{"formula": "tetragonal Al2 Fe1 Mn1", "sg": "I4/mmm", "case": "(112) facet, slab: large", "xc": "DFT (r2SCAN)", "adsorption energy of N by r2SCAN [eV]": -0.30, "adsorption energy of O by r2SCAN [eV]": -1.37, "adsorption energy of N less that of O by r2SCAN [eV]": 1.07}
{"formula": "rhombohedral C2 Hf1 Ta1", "sg": "R-3m", "case": "(10-14) facet", "xc": "DFT (r2SCAN)", "adsorption energy of N by r2SCAN [eV]": 0.30}
{"formula": "monoclinic Co1 Ge2 Os1", "sg": "P21", "case": "(100) facet, slab: large", "xc": "DFT (r2SCAN)", "adsorption energy of N by r2SCAN [eV]": 0.35, "adsorption energy of O by r2SCAN [eV]": 0.13, "adsorption energy of N less that of O by r2SCAN [eV]": 0.22}
{"formula": "orthorhombic nickel monoboride", "sg": "Pnma", "case": "(210) facet, slab: large", "xc": "DFT (r2SCAN)", "adsorption energy of N by r2SCAN [eV]": -0.68, "adsorption energy of O by r2SCAN [eV]": -0.60, "adsorption energy of N less that of O by r2SCAN [eV]": -0.08}
{"formula": "hexagonal Ga1 Tc3 Y2", "sg": "P63/mmc", "case": "(0001) facet", "xc": "DFT (r2SCAN)", "adsorption energy of N by r2SCAN [eV]": -1.53, "adsorption energy of O by r2SCAN [eV]": -1.27, "adsorption energy of N less that of O by r2SCAN [eV]": -0.27}
{"formula": "cubic Be1 Fe1 Ir2", "sg": "Fm-3m", "case": "(110) facet, slab: large", "xc": "DFT (r2SCAN)", "adsorption energy of N by r2SCAN [eV]": -0.58, "adsorption energy of O by r2SCAN [eV]": -0.44, "adsorption energy of N less that of O by r2SCAN [eV]": -0.14}